Cu<sub>2</sub>ZnCa<sub>3</sub>O<sub>6</sub> [No. 10] by SevenNet-0 (machine-learned potential) -> shear modulus (Hill average) 55.58 GPa, Young's modulus (Hill average) 143.4 GPa
GaIn<sub>5</sub>P<sub>6</sub> [No. 156] by GFN1-xTB (tight binding) -> shear modulus (Hill average) 27.09 GPa, Young's modulus (Hill average) 71.84 GPa, elastic constant C11 105.2 GPa, elastic constant C12 51.21 GPa, elastic constant C13 43.63 GPa, elastic constant C33 134.5 GPa
Sb2Si2O7 [Fd-3m] by PBEsol -> shear modulus (Hill average) 94.74 GPa, Young's modulus (Hill average) 248.8 GPa, elastic constant C11 358.8 GPa, elastic constant C12 153.5 GPa, elastic constant C44 89.81 GPa
Pt<sub>3</sub>Mg<sub>3</sub>As<sub>4</sub> [No. 215] by PET-OMat-S (machine-learned potential) -> shear modulus (Hill average) 13.66 GPa, Young's modulus (Hill average) 38.77 GPa, elastic constant C11 104.8 GPa, elastic constant C12 68.67 GPa, elastic constant C13 64.42 GPa, elastic constant C33 112.5 GPa
ordered W<sub>0.25</sub>Mo<sub>0.75</sub>N [No. 12] by PET-OMAD-S (machine-learned potential) -> shear modulus (Hill average) 199.5 GPa, Young's modulus (Hill average) 502.5 GPa, Poisson's ratio (Hill average) 0.259, longitudinal speed of sound in a polycrystal 7.421 km/s, transverse speed of sound in a polycrystal 4.232 km/s, elastic Debye temperature 653.6 K
ordered HgS<sub>0.5</sub>Se<sub>0.5</sub> [No. 8] by PET-OMAD-S (machine-learned potential) -> shear modulus (Hill average) 13.41 GPa, Young's modulus (Hill average) 37.09 GPa
Ga<sub>2</sub>InP<sub>3</sub> [No. 119] by PBEsol -> shear modulus (Hill average) 44.13 GPa, Young's modulus (Hill average) 111.3 GPa, elastic constant C11 144.2 GPa, elastic constant C12 29.79 GPa, elastic constant C13 57.52 GPa
Ti<sub>3</sub>NbO<sub>8</sub> [No. 21] by MACE-MPA-0 (machine-learned potential) -> shear modulus (Hill average) 40.07 GPa, Young's modulus (Hill average) 109.5 GPa